Computed values

[optB88-vdW//rev-vdW-DF2] reaction Ni(Me-amd)2(g) + SiH4(g) → Ni(s) + [CH3][N]1[SiH]2[N]([CH3])[C]12[CH3](g) + C2H6(g) + 2 CH2NH(g), Me-amd: N,N'-dimethylacetamidinate (remark: this method missed its lab check, putting depositions too far uphill): reaction energy (electronic) = 0.51 eV, reaction free energy ΔG(T = 200 °C, pi = 1 bar for each gas) = -1.03 eV, reaction free energy ΔG(T = 300 °C, pi = 1 bar for each gas) = -1.36 eV, reaction free energy ΔG(T = 400 °C, pi = 1 bar for each gas) = -1.69 eV
[PBEsol on HSE06 geometries] α-alumina, defect pair of a Ge dopant on an Al site and a C dopant on an Al site (Ge(Al)–C(Al)), charge -1, spin 1/2, about C3 symmetry, nucleus: Al with 6 O at 1.84 to 1.98 Å, 3.1 Å from the atom with the most spin, mean of 3 alike (remark: this charge is never the stable one): ²⁷Al nuclear quadrupole coupling constant (NQCC) = 3.85 MHz, Voronoi atomic spin population ρ = 0.002 electrons
[r²SCAN+rVV10] Si(110), with one H on each top Si atom, etch step (*Si)(*SiH)2SiH + H2O(g) + H2O(g) → (*SiH)2SiH(OH) + *SiH + H2O(g) (H2O breaking the Si-Si back bond, with a second H2O as the proton's relay), 1.25 nm² cell: length of the newly formed Si–O bond in the product = 1.67 Å, length of the newly formed Si–H bond in the product = 1.49 Å
[rev-vdW-DF2] cross-layer Se_SV_S complex in suspended monolayer 2H-WS2: stable charge state at midgap Fermi level = 0.00 e
[r2SCAN meta-GGA] 4H-silicon carbide, defect pair of a Ti dopant on a Si site and a F dopant on a C site (Ti(Si)–F(C)), 4H stacking, q = -1, on lattice sites C (4 × Si, d = 1.89 Å) and Si (4 × C, d = 1.89–1.90 Å) (remark: such values missed their lab check): initial-state C 1s core-level shift ΔEB with respect to the perfect crystal for the atom at 2.4 Å from the defect centre = -0.83 eV, initial-state C 1s core-level shift ΔEB with respect to the perfect crystal for the atom at 2.5 Å from the defect centre = -0.84 eV, initial-state C 1s core-level shift ΔEB with respect to the perfect crystal for the atom at 2.9 Å from the defect centre = -0.84 eV, initial-state C 1s BE shift vs. pristine bulk (one atom at 3.0 Å from the defect center, lower-valued of 2 distinct environments there) = -0.41 eV, initial-state ΔEB(C 1s) w.r.t. perfect crystal (one atom at r = 3.0 Å from defect center, higher-valued of 2 site types at this r) = -0.32 eV, initial-state C 1s core-level shift ΔEB with respect to the perfect crystal for the atom at 3.2 Å from the defect centre = -0.39 eV
[HSE06 on r²SCAN geometries] amorphous In-Ga-Zn-O (In:Ga:Zn = 1:3:2), O atom (bonded to 3 Ga and 1 Zn; 2.67 Å from the defect) at interstitial H (charge +1; as a hydroxyl; nearest metals Ga at 2.3 Å, Ga at 2.4 Å, Zn at 2.5 Å, Zn at 2.9 Å and Ga at 3.1 Å) (remark: such values missed their lab check; a learned potential made the glass; includes a lasting rearrangement of the glass): ¹⁷O QCC (C_Q) = 2.67 MHz
[HSE06 hybrid DFT] tetragonal strontium titanate, Mn dopant on a Ti site (Mn(Ti)), charge -1, spin 2, about C1 symmetry, nucleus: O with 1 Ti at 1.93 Å, 1 Mn at 1.94 Å and 4 Sr at 2.71 to 2.79 Å, 1.94 Å from the atom with the most spin (remark: some of the distortion may be the host's own): a_iso(¹⁷O) = 0.27 MHz, ¹⁷O anisotropic HFCC A_aniso (A∥ = A_iso + 2A_aniso) = 1.34 MHz, eQV_zz/h at the ¹⁷O nucleus = -3.07 MHz, η = 0.11, Voronoi atomic spin population ρ = 0.016 electrons, s-orbital spin population in the atom's PAW sphere = -0.001 electrons
[rev-vdW-DF2//r²SCAN+rVV10] otherwise clean InSb(110), reaction Cl* + H* → HCl(g) (recombinative desorption) at two top atoms that face each other across a trough (In-Cl and Sb-H), 1.80 nm² cell (remark: r2SCAN+rVV10 missed its lab check on barriers): forward activation energy = 0.37 eV, reverse barrier height with respect to the products in their adsorbed state = 0.09 eV, maximum uphill energy along the full pathway through desorption, from any state to any later one = 0.68 eV
[HSE06 hybrid DFT] near-interface O dangling-bond defect backed by a single Ge, for GeO2 on Ge(111), in the amorphous GeO2, 5.3 Å away from interface 2 (remark: one site in one model; this method missed its lab check): isotropic O-17 hyperfine coupling constant of the atom with the largest spin density, charge state 0 = -35.6 MHz
[HISS] an N vacancy near the interface of pseudomorphic Al0.25Ga0.75N on GaN(0001), 4.2 Å into the GaN from interface 1, the Ga face, (0001), of GaN against Al0.25Ga0.75N, total charge +1, reaction: the N vacancy + H2 → 2 H on its cations (remark: one path at one site in one model; not checked against measurements): forward energy barrier = 0.18 eV, reverse activation energy = 2.16 eV, energy of the final state relative to the initial state = -1.98 eV
[r2SCAN meta-GGA] Co-doped Rh(111)/bcc Ta(110) coincidence interface, replacing one Rh atom 1.2 Å from the interface, one solute per 0.75 nm², 6:5 commensurate surface cells, twist angle 19.5°, in-plane strains of -0.4% and -2.4% in Ta (remark: not checked against measurements; an idealized interface, with no sites tried inside the Ta): dopant or impurity segregation energy, bulk Rh substitutional site as zero (negative if trapped) = 0.12 eV
[r²SCAN+rVV10] Co_2/h-La2O3(0001) (bare), most stable isomer lying flat on the surface: shortest Co-Co bond length in the cluster = 2.25 Å, shortest interatomic distance to O in the surface = 1.85 Å, Q_Bader of the cluster = 0.08 e, μ_spin(cluster), Hirshfeld = 4.1 μ_B, cluster–support adhesion energy, E_adh (gas-phase cluster fixed in the adsorbed geometry as reference, positive for binding) = 2.89 eV